G0W0 with spin-orbit coupling gives SrBi2O4 [C2/m, no. 12] a calculated band gap of 4.0 eV.
HSE06 predicts that LuGa(BO3)2 [R-3, no. 148] has a calculated band gap of 6.9 eV.
HSE06 predicts that Tb3WO6(BO3) [P6_3, no. 173] (remark: 4f levels left out) has a calculated band gap of 4.9 eV.
an optimally tuned hybrid with spin-orbit coupling gives BaWN3 [P2_1/c, no. 14] a calculated band gap of 2.2 eV.
HSE06 predicts that Rb2Ga2Sb2O7 [P-3m1, no. 164] has a calculated band gap of 4.6 eV.
HSEsol predicts that Sn2GeSi [I-42d] has a calculated band gap of 0.8 eV.
HSE06 gives K3TlPr4Te8 [R-3m, no. 166] (remark: 4f levels left out) a calculated band gap of 1.7 eV.
HSE06 gives Tm2TiO5 [Pnma, no. 62] (remark: 4f levels left out) a calculated band gap of 5.2 eV.
HSE06 predicts that ordered Cd0.5Zn0.5Te [I-42d, no. 122] has a calculated band gap of 1.9 eV.
r²SCAN0 predicts that ordered Hf0.875Ti0.125O2 [Fm-3m, no. 225] has a calculated band gap of 4.5 eV.
HSE06 gives Bi3SbTe6 [Cm, no. 8] a calculated band gap of 0.8 eV.
r²SCAN predicts that SrHgAs2O7 [P-1, no. 2] has a calculated band gap of 2.1 eV.
G0W0 with spin-orbit coupling predicts that pyrochlore Y2Ti2O7 [Fd-3m] has a calculated band gap of 4.8 eV.
G0W0 with spin-orbit coupling predicts that Ba2YAgO4 [P4/mmm, no. 123] has a calculated band gap of 3.4 eV.
DD-RSH-CAM with spin-orbit coupling gives ordered Mg0.6Hg0.4Se [I-4m2, no. 119] a calculated band gap of 1.9 eV.
r²SCANh gives Ti7GeO16 [P1, no. 1] a calculated band gap of 3.7 eV.
r²SCANh predicts that tetragonal zircon BiVO4 [I41/amd] has a calculated band gap of 3.6 eV.
HSE06 predicts that Mg2AuBS4 [I-42m, no. 121] has a calculated band gap of 2.4 eV.
r²SCAN+rVV10 gives Hg7Cd8WSe8S8 [P1, no. 1] a calculated band gap of 0.0 eV.
r²SCAN gives Sr3Ni6Sb4P2 [Immm] a calculated band gap of 0.0 eV.
TASK predicts that KMgAsO4 [Pna2_1, no. 33] has a calculated band gap of 6.1 eV.
HSE06 predicts that K7Al2Sb5 [P21/m] has a calculated band gap of 1.4 eV.
r²SCAN0 predicts that Cs3PrO3 [C2/m, no. 12] (remark: 4f levels left out) has a calculated band gap of 4.1 eV.
HSE06 gives CaTi2O5 [Pmmn] a calculated band gap of 4.8 eV.
HSE06 gives Gd3NSe3 [Pnma, no. 62] a calculated band gap of 1.9 eV.
HSE06 gives Zn2HfO4 [P4_122, no. 91] a calculated band gap of 4.6 eV.
an optimally tuned hybrid with spin-orbit coupling predicts that K2AgVS4 [Fddd, no. 70] has a calculated band gap of 3.1 eV.
GW (G0W0@r²SCAN) predicts that K2SrCdSb2 [Pmc2_1, no. 26] (start: r²SCAN) has a calculated band gap of 1.1 eV.
r²SCAN+rVV10 gives barium cyanate (BaC2O2N2) [R-3c, no. 167] a calculated band gap of 5.0 eV.
r²SCAN+rVV10 gives ZrHg [P4/mmm] a calculated band gap of 0.0 eV.
r²SCANh gives MgHg7Zn24S32 [Cm] a calculated band gap of 2.5 eV.
r²SCAN gives PdAl6 [Cmcm, no. 63] a calculated band gap of 0.0 eV.